{"compound": "lithium hydrosulfide", "space_group": "Pmc2₁, No. 26", "method": "GW (G₀W₀@r²SCAN)", "calculated band-gap energy [eV]": 6.1}
{"compound": "Lu₂N", "space_group": "P6₃mc, No. 186", "method": "r²SCAN", "calculated band-gap energy [eV]": 0.0}
{"compound": "CI₃F₃Sn", "space_group": "C2/m, No. 12", "method": "HSEsol", "calculated band-gap energy [eV]": 2.6}
{"compound": "rock-salt magnesium sulfide", "space_group": "Fm3̄m, No. 225", "method": "evGW@r²SCAN", "calculated band-gap energy [eV]": 5.0}